Computed values

According to r2SCAN+SOC, Al1 P1 Se1 Zn1 in R3m, rhombohedral has an atomic volume of 21.5 A^3/atom.

At the r2SCAN+D3(BJ) level, As4 Ru1 in C222$_{1}$, orthorhombic shows an atomic volume of 18.6 A^3/atom.

According to PET-OMAD-S (machine-learned potential), Al2 Li5 in C2/c, monoclinic has an atomic volume of 16.7 A^3/atom.

According to MACE-MPA-0 (machine-learned potential), Ga7 Ti1 in Fm$\bar{3}$m, cubic (biaxially strained by -1% in the (001) plane) has an atomic volume of 16.9 A^3/atom.

At the MACE-MPA-0 (machine-learned potential) level, Mn3FeZn12 in Im-3m shows an atomic volume of 14.0 A^3/atom.

At the PBEsol level, Hg2 Pb6 S1 Se6 Te1 in I4mm, tetragonal shows an atomic volume of 27.3 A^3/atom.

At the CHGNet 0.3.0 (machine-learned potential) level, Co1 Ni5 in P$\bar{6}$2m, hexagonal (biaxially strained by +2% in the (0001) plane) shows an atomic volume of 11.0 A^3/atom.

At the PBEsol level, TaNbC2 in P-6m2 (at 5 GPa) shows an atomic volume of 10.8 A^3/atom.

At the MACE-MPA-0 (machine-learned potential) level, CsLiSn4Cl10 in I422 shows an atomic volume of 30.5 A^3/atom.

At the OFR2 level, Al1 Co2 Ta1 in Fm$\bar{3}$m, cubic (biaxially strained by -2% in the (110) plane) shows an atomic volume of 12.4 A^3/atom.

At the MS1 level, Ir1 Mo4 in I4/m, tetragonal shows an atomic volume of 15.3 A^3/atom.

At the PBEsol level, strontium yttrium ruthenate in P4/mmm, tetragonal shows an atomic volume of 14.0 A^3/atom.